compound  space group  functional  remark  ΔH$_f$ [eV per atom]  measured
Hf$_2$AlN  Immm  DFT-HSE06  -  -0.73  -
CuAgIn$_2$S$_2$Se$_2$  P1  LAK  doubtful: it includes the strain energy of another functional's geometry  -0.67  -
YCuOTe  P4/nmm  DFT-r2SCAN  -  -2.05  -
TiVInC  P6$_3$mc  PET-OMat-S (machine-learned potential)  -  -0.54  -
HfPtS2  R-3m  SOGGA  -  -0.84  -
MgGa$_2$  R32  DFT-HSE06  doubtful: it includes the strain energy of another functional's geometry  -0.04  MgGa2 (phase not stated): formation enthalpy = -34.2 kJ/mol (referred to solid Mg and solid Ga)
RbKBr$_2$  Fm$\bar{3}$m  RPA@r2SCAN  -  -2.04  -
YAgSe$_2$  P2$_1$2$_1$2$_1$  DFT-r2SCAN  -  -1.43  -
MgZn$_6$O$_7$  Imm2  DFT-r2SCAN  -  -1.80  -
ScTaP2  R-3m  DFT-r2SCAN  -  -1.18  -
CsRbHfCl2I4  Cm  MS0  -  -1.65  -
MgCN$_2$  R$\bar{3}$m  PET-OMat-S (machine-learned potential)  -  -0.71  formation enthalpy = -61 kcal/mol (298 K)